{"formula": "Ni2CuIn5", "sg": "Imm2", "case": "at 8 GPa", "xc": "hybrid DFT (HSE06)", "calculated band gap [eV]": 0.0}
{"formula": "rhombohedral Zr₂Ni₃Cu₃", "sg": "R32, rhombohedral", "xc": "AM05", "density of states within about 0.2 eV of the Fermi level [states/eV per atom]": 0.433}